First-principles data

binary-encounter-Bethe (BEB) theory on Hartree-Fock orbitals with an ωB97M-V threshold predicts that gaseous Mo(acac)3 (name: tris(acetylacetonato)molybdenum) (remark: not checked against measurements) has a 8 eV total electron ionisation (EI) cross-section of 0.438 Å², a 10 eV total electron ionisation (EI) cross-section of 1.33 Å², a 12 eV total electron ionisation (EI) cross-section of 2.78 Å², a 15 eV total electron ionisation (EI) cross-section of 5.86 Å², a 20 eV total electron ionisation (EI) cross-section of 14.7 Å² and a 30 eV total electron ionisation (EI) cross-section of 29.3 Å².

binary-encounter-Bethe (BEB) theory on G0W0 levels//ωB97X-D3(BJ) gives gaseous ZrMe (name: methylzirconium) (remark: not checked against measurements; a ground state's spin is unsure) a 8 eV total electron ionisation (EI) cross-section of 1.33 Å², a 10 eV total electron ionisation (EI) cross-section of 2.76 Å², a 12 eV total electron ionisation (EI) cross-section of 4.12 Å², a 15 eV total electron ionisation (EI) cross-section of 5.78 Å², a 20 eV total electron ionisation (EI) cross-section of 7.94 Å² and a 30 eV total electron ionisation (EI) cross-section of 10.1 Å².

binary-encounter-Bethe (BEB) theory on G0W0 levels//ωB97X-D3(BJ) gives gaseous Ni(EtCp)2 (name: bis(ethylcyclopentadienyl)nickel) (remark: not checked against measurements) a 8 eV total electron ionisation (EI) cross-section of 0.248 Å², a 10 eV total electron ionisation (EI) cross-section of 1.33 Å², a 12 eV total electron ionisation (EI) cross-section of 2.83 Å², a 15 eV total electron ionisation (EI) cross-section of 6.93 Å², a 20 eV total electron ionisation (EI) cross-section of 15.0 Å² and a 30 eV total electron ionisation (EI) cross-section of 27.1 Å².

binary-encounter-Bethe (BEB) theory on G0W0 levels//ωB97X-D3(BJ) gives gaseous Fe(CO)2(NO) (name: dicarbonyl(nitrosyl)iron) (remark: not checked against measurements; spin-contaminated) a 8 eV total electron ionisation (EI) cross-section of 0.0232 Å², a 10 eV total electron ionisation (EI) cross-section of 0.411 Å², a 12 eV total electron ionisation (EI) cross-section of 0.996 Å², a 15 eV total electron ionisation (EI) cross-section of 1.81 Å², a 20 eV total electron ionisation (EI) cross-section of 3.94 Å² and a 30 eV total electron ionisation (EI) cross-section of 7.83 Å².

binary-encounter-Bethe (BEB) theory on G0W0 levels//ωB97X-D3(BJ) predicts that gaseous Mo(C2Me2)(CO)5 (name: (2-butyne)pentacarbonylmolybdenum) (remark: not checked against measurements) has a 8 eV total electron ionisation (EI) cross-section of 0.173 Å², a 10 eV total electron ionisation (EI) cross-section of 1.34 Å², a 12 eV total electron ionisation (EI) cross-section of 2.68 Å², a 15 eV total electron ionisation (EI) cross-section of 4.82 Å², a 20 eV total electron ionisation (EI) cross-section of 11.1 Å² and a 30 eV total electron ionisation (EI) cross-section of 20.8 Å².

binary-encounter-Bethe (BEB) theory on Hartree-Fock orbitals with an ωB97M-V threshold gives gaseous Pt(OH)(dmap) (name: (1-dimethylamino-2-propoxo)(hydroxo)platinum) (remark: not checked against measurements) a 8 eV total electron ionisation (EI) cross-section of 0.0254 Å², a 10 eV total electron ionisation (EI) cross-section of 0.379 Å², a 12 eV total electron ionisation (EI) cross-section of 1.05 Å², a 15 eV total electron ionisation (EI) cross-section of 2.88 Å², a 20 eV total electron ionisation (EI) cross-section of 7.49 Å² and a 30 eV total electron ionisation (EI) cross-section of 15.0 Å².

binary-encounter-Bethe (BEB) theory on Hartree-Fock orbitals with an ωB97M-V threshold predicts that gaseous V(NEtMe)2 (name: bis(ethylmethylamido)vanadium) (remark: not checked against measurements) has a 8 eV total electron ionisation (EI) cross-section of 0.100 Å² and a 10 eV total electron ionisation (EI) cross-section of 0.800 Å².

binary-encounter-Bethe (BEB) theory on G0W0 levels//ωB97X-D3(BJ) gives gaseous WBr2 (name: tungsten dibromide) (remark: not checked against measurements) a 8 eV total electron ionisation (EI) cross-section of 0.00229 Å², a 10 eV total electron ionisation (EI) cross-section of 0.374 Å², a 12 eV total electron ionisation (EI) cross-section of 1.39 Å², a 15 eV total electron ionisation (EI) cross-section of 4.22 Å², a 20 eV total electron ionisation (EI) cross-section of 7.97 Å² and a 30 eV total electron ionisation (EI) cross-section of 12.2 Å².

binary-encounter-Bethe (BEB) theory on G0W0 levels//ωB97X-D3(BJ) predicts that gaseous ZrCl2(OtBu) (name: (tert-butoxo)dichlorozirconium) (remark: not checked against measurements) has a 8 eV total electron ionisation (EI) cross-section of 0.106 Å², a 10 eV total electron ionisation (EI) cross-section of 0.404 Å², a 12 eV total electron ionisation (EI) cross-section of 0.902 Å², a 15 eV total electron ionisation (EI) cross-section of 3.77 Å², a 20 eV total electron ionisation (EI) cross-section of 9.44 Å² and a 30 eV total electron ionisation (EI) cross-section of 17.2 Å².

binary-encounter-Bethe (BEB) theory on G0W0 levels//ωB97X-D3(BJ) predicts that gaseous Rh(cod) (name: (1,5-cyclooctadiene)rhodium) (remark: not checked against measurements) has a 8 eV total electron ionisation (EI) cross-section of 0.586 Å², a 10 eV total electron ionisation (EI) cross-section of 2.18 Å², a 12 eV total electron ionisation (EI) cross-section of 4.20 Å², a 15 eV total electron ionisation (EI) cross-section of 8.10 Å², a 20 eV total electron ionisation (EI) cross-section of 14.7 Å² and a 30 eV total electron ionisation (EI) cross-section of 23.7 Å².

binary-encounter-Bethe (BEB) theory on G0W0 levels//ωB97X-D3(BJ) predicts that gaseous Au(CNMe) (name: (methyl isocyanide)gold) (remark: not checked against measurements) has a 8 eV total electron ionisation (EI) cross-section of 0.462 Å², a 10 eV total electron ionisation (EI) cross-section of 1.00 Å², a 12 eV total electron ionisation (EI) cross-section of 2.18 Å², a 15 eV total electron ionisation (EI) cross-section of 3.94 Å², a 20 eV total electron ionisation (EI) cross-section of 6.81 Å² and a 30 eV total electron ionisation (EI) cross-section of 10.8 Å².

binary-encounter-Bethe (BEB) theory on G0W0 levels//ωB97X-D3(BJ) predicts that gaseous Ir(CO)(N2) (name: carbonyl(dinitrogen)iridium) (remark: not checked against measurements) has a 8 eV total electron ionisation (EI) cross-section of 0.00505 Å², a 10 eV total electron ionisation (EI) cross-section of 0.648 Å², a 12 eV total electron ionisation (EI) cross-section of 1.82 Å², a 15 eV total electron ionisation (EI) cross-section of 3.35 Å², a 20 eV total electron ionisation (EI) cross-section of 5.87 Å² and a 30 eV total electron ionisation (EI) cross-section of 9.65 Å².